Simulation summary

HSE06 on r2SCAN+rVV10 geometries predicts that zinc blende Al0.75Sc0.25N with P on 8.33% of the anion sites (stress-free, one quasi-random Al36Sc12P4N44 cell) (remark: not checked against measurements) has a valence band offset relative to the wurtzite phase (anion-aligned) of 0.05 eV and a conduction band minimum relative to that of the wurtzite phase, anion-aligned of -0.09 eV. scalar-relativistic r2SCAN gives an isolated system of one neutral aluminum atom and one neutral zirconium atom (lowest state found, referenced to the free atoms) (remark: not checked against measurements; r2SCAN's free Zr atom has a configuration that isn't the lowest in CCSD(T)) a pair potential V(r) at r = 0.9 Å of 155.7 eV, a pair potential V(r) at r = 1 Å of 106.0 eV, a pair potential V(r) at r = 1.1 Å of 70.98 eV, a pair potential V(r) at r = 1.2 Å of 46.75 eV, a pair potential V(r) at r = 1.3 Å of 30.65 eV and a pair potential V(r) at r = 1.4 Å of 20.16 eV. HSE06 at r2SCAN's lattice gives the H interstitial paired with Ca on the Ga site in wurtzite GaN [P6_3mc] (charge 0, Cs symmetry, local vibrational mode: the 3rd highest of 4, a bend or wag of H across its bond to N) a harmonic wavenumber ν̃ of 1038 1/cm. r2SCAN-D4//PBE0-D3(BJ) predicts that the gas-phase reaction BMe2Cl → BMeCl + Me (remark: not checked against measurements) has a DH_298 (bond dissociation enthalpy) of 405.8 kJ/mol.